Crystal & Symmetry & Case & Functional & Remark & Result \\
\hline
Ag₂Al₂Mg & C2/m & under an applied pressure of 4.5 GPa & DFT-r2SCAN & - & electronic density of states near the Fermi level (within about 0.2 eV) 0.233 states/eV per atom \\
YAu5 & P6/mmm & on the lattice of YZn5 & DFT-HSE06 & - & electronic density of states near the Fermi level (within about 0.2 eV) 0.503 states/eV per atom \\
C₄Nb₂SiTa & P3m1 & under an applied pressure of 4.5 GPa & r2SCAN+SOC & - & electronic density of states near the Fermi level (within about 0.2 eV) 0.397 states/eV per atom \\
Nb3Co2Cu & P-3m1 & +1% uniaxial strain along [11-20] & DFT-PBEsol & - & electronic density of states near the Fermi level (within about 0.2 eV) 0.845 states/eV per atom; elastic strain energy 0.912 meV/atom; tension-positive uniaxial stress 2.049 GPa \\
Fe₂Ge₂La & I4/mmm & - & DFT (LDA) & - & electronic density of states near the Fermi level (within about 0.2 eV) 0.804 states/eV per atom \\
BaCdCuAs2 & I-4m2 & - & r2SCAN+SOC & - & electronic density of states near the Fermi level (within about 0.2 eV) 0.432 states/eV per atom \\
Sc₂Te₃ & C2/c & - & DFT (LDA) & - & electronic density of states near the Fermi level (within about 0.2 eV) 0.051 states/eV per atom \\
Al4NPAs2 & P-42m & +2% biaxial strain in the (001) plane & DFT (LDA) & - & electronic density of states near the Fermi level (within about 0.2 eV) 0.035 states/eV per atom \\
BaPdZn2 & R-3m & +2.4% biaxial strain in the (0001) plane & optB88-vdW & - & electronic density of states near the Fermi level (within about 0.2 eV) 0.560 states/eV per atom; average band velocity magnitude at EF 5.249 10⁵ m/s; elastic strain energy 11.80 meV/atom; ⟨σ∥⟩ (tension positive) 2.969 GPa \\
LaFeGe & I41md & - & r2SCAN+rVV10 & not the ground state & electronic density of states near the Fermi level (within about 0.2 eV) 0.622 states/eV per atom; spin polarization near the Fermi level -37.42 %; maximum spin magnetic moment on a single atom 2.897 Bohr magnetons \\
Mo2CGe & R3m & - & DFT (LDA) & - & electronic density of states near the Fermi level (within about 0.2 eV) 0.591 states/eV per atom; average band velocity magnitude at EF 4.424 10⁵ m/s \\
In₃Ti₄ & P6/mmm & - & DFT-r2SCAN & - & electronic density of states near the Fermi level (within about 0.2 eV) 0.496 states/eV per atom \\
Ag₂Ti & I4/mmm & - & PBEsol+SOC & - & electronic density of states near the Fermi level (within about 0.2 eV) 0.612 states/eV per atom; maximum spin magnetic moment on a single atom 0.382 Bohr magnetons; max. abs. orbital moment on a single atom 0.007 Bohr magnetons \\
ZrNiCuSi2 & I-4m2 & -2.4% uniaxial strain along [100] & DFT-HSE06 & - & electronic density of states near the Fermi level (within about 0.2 eV) 0.199 states/eV per atom; elastic strain energy 5.154 meV/atom; tension-positive uniaxial stress -4.843 GPa \\
FeV₃ & Pm3̄n & -2.25% (001) biaxial strain & DFT-HSE06 & - & electronic density of states near the Fermi level (within about 0.2 eV) 0.544 states/eV per atom; elastic strain energy 21.50 meV/atom; ⟨σ∥⟩ (tension positive) -13.10 GPa \\
NbMn & Pm-3m & - & DFT-HSE06 & - & electronic density of states near the Fermi level (within about 0.2 eV) 0.237 states/eV per atom; average band velocity magnitude at EF 8.566 10⁵ m/s; polycrystalline shear modulus in the Voigt-Reuss-Hill approximation 128.0 GPa; Young's modulus E in the Hill approximation 325.0 GPa; c11 476.7 GPa; c12 114.6 GPa \\
AsN₂PV₄ & P6̄m2 & - & DFT-HSE06 & - & electronic density of states near the Fermi level (within about 0.2 eV) 0.459 states/eV per atom \\
BaCu₂In & R3̄m & using the BaPt₂In cell parameters & DFT-PBEsol & - & electronic density of states near the Fermi level (within about 0.2 eV) 0.601 states/eV per atom; average band velocity magnitude at EF 4.935 10⁵ m/s; free-carrier plasma energy averaged over all directions 4.726 eV; ωp (basal plane) 5.367 eV; direction-averaged ρλ 14.54 10⁻¹⁶ Ω m²; basal-plane ρλ 12.32 10⁻¹⁶ Ω m² \\
FPdSe₂ & C222₁ & uniaxial ε_[100] = +3%, ε⊥ = 0 & DFT-r2SCAN & - & electronic density of states near the Fermi level (within about 0.2 eV) 0.477 states/eV per atom; elastic strain energy 3.987 meV/atom; tension-positive uniaxial stress 2.206 GPa \\
ordered In₀.₅Ga₀.₅As₀.₅Sb₀.₅ & R3m & - & MN15-L & - & electronic density of states near the Fermi level (within about 0.2 eV) 0.034 states/eV per atom \\
Mo2RuAg & P4mm & - & DFT (LDA) & - & electronic density of states near the Fermi level (within about 0.2 eV) 0.940 states/eV per atom; average band velocity magnitude at EF 2.690 10⁵ m/s \\
InGa2Si & Pmmm & on the lattice of InGa2Al & HSE12 & doubtful: the k-mesh, or the interpolation on it, may be too coarse & electronic density of states near the Fermi level (within about 0.2 eV) 0.392 states/eV per atom; average band velocity magnitude at EF 9.836 10⁵ m/s \\
AuCa₂Pd & Fm3̄m & - & HSEsol & - & electronic density of states near the Fermi level (within about 0.2 eV) 0.369 states/eV per atom \\
CGeSi₆ & R3m & uniaxial [11̄00] strain of +1.6% & DFT-PBEsol & - & electronic density of states near the Fermi level (within about 0.2 eV) 0.054 states/eV per atom; elastic strain energy 2.057 meV/atom; tension-positive uniaxial stress 2.304 GPa \\